r2SCAN+rVV10 gives RhSiTe3 [R-3] (at a temperature of 300 K) a median speed (heat carriers along the worst direction) of 1.0 km/s and a median lifetime (heat carriers along the worst direction) of 110 ps.